Simulation summary

* added Ga atom in a-ZrO2, lowest-energy site per supercell, averaged over supercells: HSE06 on r²SCAN geometries (remark: not checked against measurements; a learned potential made the glass; a charge between them is left out, as it didn't stay on the guest) (3+/+) defect level above the top of the valence band 3.77 eV
* 4H-SiC (No. 186), P_C-Mg_Si complex, on the quasi-cubic site of C and the quasi-cubic site of Si, net spin 3 μB at charge +2 and 2 μB at charge +1: HSE06 (remark: the spin is unsure) (2+/+) defect level above the top of the valence band 0.06 eV, (2+/+) defect level below the bottom of the conduction band 3.08 eV
* AlN, As_Al, μ_tot(q = -1) = 1 μB, μ_tot(q = -2) = 0 μB: DD-r²SCAN (remark: one charge is never the lowest (negative U)) (-/2-) defect level above the top of the valence band 5.02 eV, (-/2-) defect level below the bottom of the conduction band 1.62 eV
* 2H-MoS2 (P63/mmc), interstitial Au: HSE06 + a hydrogenic model with r²SCAN's band mass (remark: a lower state may be missing; spin-orbit coupling matters here, and is left out; less sure for a partly filled d or f shell; this method missed its lab check) (+/0) defect level above the top of the valence band 1.26 eV, (+/0) defect level below the bottom of the conduction band 0.09 eV
* ferroelectric orthorhombic HfO2, La_Hf, μ_tot(q = +1) = 2 μB, μ_tot(q = 0) = 1 μB, q = 0 in a metastable atomic configuration: HSE06 (remark: the same atoms are lower as another defect; the host itself traps this carrier about as well) (+/0) defect level above the top of the valence band 0.62 eV, (+/0) defect level below the bottom of the conduction band 5.47 eV
* α-quartz SiO2 (P3221), F on O's site next to a vacancy of O, net spin 1 μB at charge +2 and 0 μB at charge +1, in a metastable form at charge +2: DD-r²SCAN (remark: one charge is never the lowest (negative U); the pair isn't bound at some charges) (2+/+) defect level above the top of the valence band 1.75 eV, (2+/+) defect level below the bottom of the conduction band 8.84 eV
* alpha-quartz GeO2 (P3121), B on Ge's site, net spin 2 μB at charge +1 and 1 μB at charge 0, in a metastable form at charge +1: HISS (remark: the same atoms are lower as another defect; this method missed its lab check) (+/0) defect level above the top of the valence band 0.86 eV, (+/0) defect level below the bottom of the conduction band 6.05 eV
* trigonal LiNbO3, B_Nb: r²SCAN with HSE06 band edges (remark: the carriers may be the host's own; a charge may not be stable; the host's gap is unsure; the carriers probably lie mostly on the host's atoms) (4+/3+) defect level above the top of the valence band 0.60 eV, (4+/3+) defect level below the bottom of the conduction band 4.43 eV
* α-Al2O3 (No. 167), Pt_Al, μ_tot(q = -2) = 1 μB, μ_tot(q = -3) = 0 μB: r²SCAN (remark: one charge is never the lowest (negative U); this method missed its lab check) (2-/3-) defect level above the top of the valence band 5.24 eV, (2-/3-) defect level below the bottom of the conduction band 1.91 eV
* tetragonal SrTiO3, Ru_Ti, μ_tot(q = -1) = 1 μB, μ_tot(q = -2) = 0 μB: HSE06 (remark: depends on the cell's size; may include a distortion of the host itself) (-/2-) defect level above the top of the valence band 2.74 eV, (-/2-) defect level below the bottom of the conduction band 0.62 eV
* GaAlSb2 (No. 115), Fe_Al, chemically ordered alloy: r²SCAN+rVV10 with HSE06 band edges (remark: spin-orbit coupling matters here, and is left out; less sure for a partly filled d or f shell; this method missed its lab check) (0/-) defect level above the top of the valence band 0.51 eV, (0/-) defect level below the bottom of the conduction band 0.58 eV
* monoclinic ZrO2 (P21/c), As on O's site, on the O site with 4 Zr neighbours at a mean 2.21 Å, net spin 0 μB at charge +3 and 1 μB at charge +2, in a metastable form at charge +2: HISS (remark: it has rearranged away from the named sites; one charge is never the lowest (negative U); this method missed its lab check) (3+/2+) defect level above the top of the valence band 5.10 eV, (3+/2+) defect level below the bottom of the conduction band 1.03 eV
* HfZrO4 (No. 7), V_O-Ga_Hf complex, O position, neighbour shell 2 Hf + 1 Zr averaging 2.11 Å, spin moment 0 μB at q = +1, 1 μB at q = 0, metastable at q = +1: HSE06 (remark: one charge is never the lowest (negative U)) (+/0) defect level above the top of the valence band 4.11 eV, (+/0) defect level below the bottom of the conduction band 1.51 eV
* CdI2-type HfS2, Ru_i: r²SCAN+rVV10 with HSE06 band edges (remark: a lower state may be missing; less sure for a partly filled d or f shell; a charge may not be stable) (-/2-) defect level above the top of the valence band 1.71 eV, (-/2-) defect level below the bottom of the conduction band 0.15 eV
* monoclinic Ga2O3, Mg_Ga-Be_Ga complex, lowest-energy structure taken separately for each charge: r²SCAN (remark: the pair may not be bound; not checked against measurements) (-/2-) defect level above the top of the valence band 0.89 eV, pressure dependence of the (-1/-2) level above E_V, d(E_T − E_V)/dP 2 meV/GPa, pressure coefficient of the depth of the (-1/-2) charge transition level below the conduction band edge 43 meV/GPa
* rhombohedral perovskite LaAlO3, H_i-Sr_La complex, lowest-energy structure taken separately for each charge: HSE06 (remark: not checked against measurements) (+/0) defect level above the top of the valence band 0.14 eV
* Se-substitutional As in freestanding ML GaSe: HSE06 (remark: a charge is only barely stable; such values missed their lab check) (+/0) defect level above the top of the valence band 0.03 eV, (+/0) defect level below the bottom of the conduction band 2.82 eV, Fermi-level position of the +1/0 charge-state transition, with the vacuum level as zero -6.28 eV
* Ge4Se3S (No. 2), Ag_i, chemically ordered alloy: DD-RSH-CAM (remark: a lower state may be missing; less sure for a partly filled d or f shell; this method missed its lab check) (+/-) defect level above the top of the valence band 1.02 eV, (+/-) defect level below the bottom of the conduction band 0.40 eV
* InAl3P4 (No. 215), F_i, chemically ordered alloy: HSE06 (remark: a lower state may be missing; the host's gap may be too narrow; this method missed its lab check) (+/-) defect level above the top of the valence band 0.57 eV, (+/-) defect level below the bottom of the conduction band 1.84 eV
* luzonite Ga3AlAs4, Mg_Ga, chemically ordered alloy: HSE06 + a hydrogenic model with r²SCAN's band mass (remark: not checked against measurements) (0/-) defect level above the top of the valence band 0.04 eV, (0/-) defect level below the bottom of the conduction band 1.63 eV
* hafnon (HfSiO4), Ag_i: HSE06 (remark: a lower state may be missing; the carriers may be the host's own; less sure for a partly filled d or f shell; the host's gap may be too narrow; this method missed its lab check) (2+/+) defect level above the top of the valence band 1.26 eV, (2+/+) defect level below the bottom of the conduction band 5.99 eV, (+/-) defect level above the top of the valence band 5.44 eV, (+/-) defect level below the bottom of the conduction band 1.80 eV
* Al8SbAs7 (No. 216), W_Al, site 16e of an ordered alloy, neighbours 3×As and 1×Sb, ⟨d⟩ = 2.49 Å: r²SCAN with HSE06 band edges (remark: spin-orbit coupling matters here, and is left out; less sure for a partly filled d or f shell) (+/0) defect level above the top of the valence band 1.30 eV, (+/0) defect level below the bottom of the conduction band 0.35 eV
* cubic diamond (C), V_C-As_C complex, μ_tot(q = 0) = 1 μB, μ_tot(q = -1) = 0 μB: DD-r²SCAN (0/-) defect level above the top of the valence band 1.46 eV, (0/-) defect level below the bottom of the conduction band 4.13 eV
* BN (No. 216), C_B, μ_tot(q = +1) = 0 μB, μ_tot(q = 0) = 1 μB: HISS (remark: one charge is never the lowest (negative U); this method missed its lab check) (+/0) defect level above the top of the valence band 5.77 eV, (+/0) defect level below the bottom of the conduction band 0.88 eV
* GaN, Li_Ga-B_Ga complex, μ_tot(q = 0) = 0 μB, μ_tot(q = -1) = 1 μB: r²SCAN (remark: the same atoms are lower as another defect; the spin is unsure; one charge would lose its carrier to a band; this method missed its lab check) (0/-) defect level above the top of the valence band -0.07 eV, (0/-) defect level below the bottom of the conduction band 2.43 eV
* stibnite Sb2S3 (Pnma), Bi on Sb's site, on the 4c site with 6 S neighbours at a mean 2.84 Å: r²SCAN+rVV10 with HSE06 band edges (remark: spin-orbit coupling matters here, and is left out; a lower state may be missing; a charge may not be stable; the carriers may be the host's own) (0/2-) defect level above the top of the valence band 1.64 eV, (0/2-) defect level below the bottom of the conduction band 0.19 eV
* Ge4SeS3 (P-1), Ru on Ge's site, an ordered alloy, on the 2i site with 3 S neighbours at a mean 2.44 Å: G0W0@r²SCAN + r²SCAN+rVV10 relaxation energies (remark: less sure for a partly filled d or f shell; a charge may not be stable; not converged with the cell's size; not checked against measurements) (0/-) defect level above the top of the valence band 1.21 eV, (-/2-) defect level above the top of the valence band 1.34 eV
* single Ti adatom on a free-standing WS2 (2H) monolayer at 2% biaxial compression: dielectric-dependent range-separated hybrid r²SCAN (remark: such values missed their lab check) (2+/+) defect level above the top of the valence band 0.40 eV, (2+/+) defect level below the bottom of the conduction band 2.72 eV, Fermi-level position of the +2/+1 charge-state transition, with the vacuum level as zero -5.96 eV
* ceria (CeO2), Be_Ce: r²SCAN with HSE06 band edges (remark: r2SCAN misplaces the host's 4f levels; the host's gap may be too narrow; the carriers probably lie mostly on the host's atoms) (2+/2-) defect level above the top of the valence band 1.62 eV, (2+/2-) defect level below the bottom of the conduction band 2.01 eV
* Ni_Pt–V_Se complex in free-standing monolayer 1T-PtSe2: dielectric-dependent range-separated hybrid r²SCAN (remark: such values missed their lab check) (+/0) defect level above the top of the valence band 0.54 eV, (+/0) defect level below the bottom of the conduction band 1.94 eV, Fermi-level position of the +1/0 charge-state transition, with the vacuum level as zero -5.90 eV, (0/-) defect level above the top of the valence band 1.55 eV, (0/-) defect level below the bottom of the conduction band 0.92 eV, Fermi-level position of the 0/-1 charge-state transition, with the vacuum level as zero -4.89 eV
* InGaZnO4 (No. 10), V_Ga-Zn_Ga complex, ordered cation arrangement, net magnetization 0 μB (q = -2), 1 μB (q = -3), local-minimum rather than ground-state structure for q = -2: HSE06 (remark: one charge is never the lowest (negative U); may be a broken-symmetry spin state; the pair isn't bound at some charges) (2-/3-) defect level above the top of the valence band 1.51 eV, (2-/3-) defect level below the bottom of the conduction band 1.51 eV
* sinoite (Si2N2O), Cr_Si, μ_tot(q = -1) = 3 μB, μ_tot(q = -2) = 4 μB: HSE06 (-/2-) defect level above the top of the valence band 5.07 eV, (-/2-) defect level below the bottom of the conduction band 1.53 eV